DFT results

* 4H-carborundum, boron-for-carbon substitution, 4H phase, carbon k position, q = -1, 1×10²⁶ defects/m³, no scattering by free electrons or holes: PBEsol (partly with r2SCAN force constants) + T-matrix and Boltzmann transport (remark: the same calculation in r2SCAN missed its lab check on dopants that give free carriers; the change in the bonds probably reaches beyond the atoms calculated) mean phonon-defect scattering rate from the mass change alone (2 THz) 0.00015 ns⁻¹, mean phonon-defect scattering rate from the mass change alone (3 THz) 0.00075 ns⁻¹, mean phonon-defect scattering rate from the mass change alone (4 THz) 0.0024 ns⁻¹, mean phonon-defect scattering rate from the mass change alone (6 THz) 0.014 ns⁻¹, mean phonon-defect scattering rate from the mass change alone (8 THz) 0.061 ns⁻¹, mean phonon-defect scattering rate from the mass change alone (12 THz) 0.073 ns⁻¹
* (32-51) boundary between twin-related grains of WC in the WC crystal structure: PBEsol (remark: not checked against measurements; a lower structure may exist) grain boundary energy 4.293 J/m²
* wurtzite Zn0.67Mg0.33O with Ca on 4.17% of the cation sites, stress-free, one quasi-random Zn30Mg16Ca2O48 cell: HSE06 (remark: not checked against measurements) electromechanical coupling kt² 12.9 %
* amorphous InGaZnO4, O atom (bonded to 2 In and 1 Zn at 1.91 to 2.11 Å), quenched sample no. 4, free of defects: r2SCAN (remark: such values missed their lab check; a learned potential made the glass) quadrupole coupling C_Q of ¹⁷O 3.35 MHz, field-gradient asymmetry η 0.39
* silicon segregated at the W(001)∥TiN(001) coincidence interface, area per solute 0.80 nm², supercell with 8:9 surface cells, rotation angle 45°, in-plane strains in TiN of -0.2% and -0.2%: RPBE (remark: the same calculation in r2SCAN missed its lab check; an idealized interface, with no sites tried inside the TiN) Rice-Wang change in the work of separation per solute atom (negative if embrittling) (solute on the W fracture surface) -0.95 eV
* the aqueous cleavage of the Si-O bond of Si(OH)2F-OSiH3 (a cluster model of SiO2) by acetic acid, 3 further explicit waters, etchant at 1 mol/L, associative path: ωB97M-V/SMD//B3LYP-D4 (remark: this method missed its lab check) Gibbs energy of the reactant complex relative to the separated reactants (25 °C) 14.5 kJ/mol, Gibbs energy of the first intermediate relative to the separated reactants (adduct, 25 °C) 49.8 kJ/mol, Gibbs energy of the second intermediate relative to the separated reactants (adduct, 25 °C) 69.2 kJ/mol, Gibbs energy of the third transition state relative to the separated reactants (Si-O breaks, 25 °C) 76.7 kJ/mol, Gibbs energy of the product complex relative to the separated reactants (25 °C) 45.9 kJ/mol
* gas-phase reaction AlH2(CH3CH(CH3)O) → AlH2 + CH3CH(CH3)O: a collision-limit estimate on r2SCAN-D4//PBE0-D3(BJ) with Lindemann falloff (remark: not checked against measurements) log10 of an upper bound on the rate constant in s⁻¹ (300 °C, in 100 Pa of N2) -23.3
* isolated system of one neutral lithium atom and one neutral chromium atom, lowest electronic state found, classical scattering, repulsive part of the potential, vs. center-of-mass energy: scalar-relativistic PBE0 (remark: not checked against measurements) momentum-transfer cross section (at 100 eV) 1.53 Å², momentum-transfer cross section (at 300 eV) 0.741 Å², momentum-transfer cross section (at 1000 eV) 0.297 Å², momentum-transfer cross section (at 3000 eV) 0.109 Å²
* a-HfO2/a-In3GaZn2O8 stack, In atom (bonded to 4 O at 2.06 to 2.20 Å and 1 N at 2.20 Å; bonded to the added N; 3.1 Å into the amorphous In3GaZn2O8 from the interface) at N on O's site with added H (charge 0; 2.4 Å into the amorphous In3GaZn2O8 from the interface) in a stack: HSE06 ΔSCF (remark: atoms' shifts narrowly missed their lab check; one small model of the interface; a lower structure may be missing) core-level In 3d binding-energy shift (relative to the same atom without the defect) -0.16 eV
* Ni3Mo in Pmmn, orthorhombic, r²SCAN geometry, a < c < b setting: LAK mean Fermi velocity 3.22 ×10⁵ m/s
* OsSi (osmium monosilicide) in Pm-3m, cubic, missing silicon atom: PBEsol (remark: the same calculation in r2SCAN missed its lab check on diffusion in compounds) migration barrier 2.12 eV, activation energy of diffusion, formation plus migration (stoichiometric crystal at 300 °C) 3.31 eV
* amorphous In-Ga-Zn oxide (In:Ga:Zn = 4:2:3), O atom (bonded to 1 In, 1 Ga and 1 Zn at 1.82 to 2.23 Å), defect-free, quenched sample 2: HSE06 on r2SCAN geometries (remark: such values missed their lab check; a learned potential made the glass; the sign means little, as η is near 1) quadrupole coupling C_Q of ¹⁷O -4.99 MHz
* Ru(10-11) slab with a NH3 adsorbate layer, simulation cell of 0.93 nm² in the surface plane: harmonic free energies on optB88-vdW//rev-vdW-DF2 (remark: rough, and ignores reactions) equilibrium coverage (200 °C, under 10 Pa of NH3) 1.1 per nm², equilibrium coverage (300 °C, under 10 Pa of NH3) 0.0 per nm², equilibrium coverage (400 °C, under 10 Pa of NH3) 0.0 per nm²
* electron-induced cleavage of a free ScCl3(AsH3) molecule into neutral ScCl3, the AsH3⁺ fragment ion and 2 outgoing electrons: CCSD(T)//ωB97X-D3(BJ) (remark: not checked against measurements) thermochemical threshold energy at 0 K 10.53 eV
* aqueous equilibrium [VO2(H2O)4]⁺ + Cl⁻ + H⁺ ⇌ [VOCl(OH)(H2O)3]⁺ + H2O: ωB97M-V/SMD//B3LYP-D4 with no outer waters and a literature proton hydration energy (remark: not checked against measurements, and ωB97M-V/SMD's mean absolute error on binding constants is 8.1 log units) log10 of the equilibrium constant at 25 °C 0.7, standard Gibbs energy of reaction at 25 °C -4.0 kJ/mol
* amorphous InZnO_x (In/Zn = 1/5), O atom (bonded to 1 In and 3 Zn; 2.59 Å from the defect) at an O vacancy holding two H (charge 0; as two H on metals; the missing O was bonded to 1 In and 3 Zn; nearest metals Zn at 2.0 Å, Zn at 2.1 Å, In at 2.4 Å, Zn at 2.6 Å and Zn at 2.6 Å): HSE06 on r2SCAN geometries (remark: such values missed their lab check; a learned potential made the glass; the sign means little, as η is near 1) quadrupole coupling C_Q of ¹⁷O -2.62 MHz